Calculations on PtNiCu6 (space group P4/mmm) with r2SCAN (remark: doubtful: the average over energy may be far from the value at the Fermi level itself, and can even change the other way) yield a D(E) averaged from about 0.4 eV below to about 0.4 eV above E_F of 0.562 states/eV per atom.

Calculations on Li5Bi (space group R32) with PBE yield a D(E) averaged from about 0.4 eV below to about 0.4 eV above E_F of 0.395 states/eV per atom.

Calculations on tin on the silicon site (next to 4 Si and 4 Zr) in C49 ZrSi2 (under +1.2% of biaxial strain in the (001) plane, 1 in 20) with LDA yield a D(E) averaged from about 0.4 eV below to about 0.4 eV above E_F of 0.260 states/eV per atom.

Calculations on the (010) surface of monoclinic NbTe2 (space group C2/m) (3.6 Å film) with PBEsol yield a D(E) averaged from about 0.4 eV below to about 0.4 eV above E_F of 0.800 states/eV per atom.